DFT results

WN(0001) [P6̄m2] grown on BaMg₂Bi₂(0001) [P3̄m1] by r2SCAN+rVV10 (remark: this method failed a lab check: work of separation) → work of interfacial separation 2.28 J m-2
AlInP₂(001) [P4̄m2] [zincblende (100)] grown on CaTe(100) [Fm3̄m] by r2SCAN+rVV10 → work of interfacial separation 0.50 J m-2, shortest film–substrate distance 2.87 Å, dipole potential step across the interface 0.59 eV
Ti(0001) on Al-ended Ti3AlC2(0001) (312 MAX structure) by r2SCAN+rVV10 (remark: this method failed its lab check) → work of separation (WoS) 3.66 J m-2, effective work of adhesion min(W_sep, 2γ_metal) 3.66 J m-2
Li₂SiO₃(100) with a Rh(111) overlayer by r2SCAN+rVV10 (remark: this method failed a lab check: a work of adhesion's change between two substrates) → work of separation (WoS) 0.57 J m-2, effective work of adhesion min(W_sep, 2γ_metal) 0.57 J m-2, Young–Dupré contact angle 142 degrees